CoB (110) [Pnma] covered by Cu3Sn (001) [Pmmn]
functional: r2SCAN+rVV10
work of separation per unit area: 2.90 J m-2
minimum interfacial distance: 2.07 angstrom
Φ(Cu3Sn) − Φ(CoB): -0.68 eV

Mg0.3125Hg0.6875Se/MgTe0.3125Se0.6875 heterostructure on a (001) GaSb substrate
functional: HSE06 with spin–orbit coupling
conduction band offset of MgTe0.3125Se0.6875 with respect to Mg0.3125Hg0.6875Se: 1.815 eV
valence band offset of Mg0.3125Hg0.6875Se with respect to MgTe0.3125Se0.6875: 0.326 eV
computed energy gap of Mg0.3125Hg0.6875Se: 0.707 eV
computed energy gap of MgTe0.3125Se0.6875: 2.848 eV

Ir(111) on Al-ended Ti3AlC2(0001) (312 MAX structure)
functional: r2SCAN+rVV10
remark: this method failed its lab check
interface separation energy: 4.77 J m-2
min(W_sep, 2γ_metal): 4.77 J m-2
wetting angle: 50 degrees

Ag (001)/rutile-structured ZnF2 (110) interface
functional: r2SCAN+rVV10
remark: this method failed a lab check: a work of adhesion's change between two substrates
interface separation energy: 0.61 J m-2
min(W_sep, 2γ_metal): 0.61 J m-2
wetting angle: 122 degrees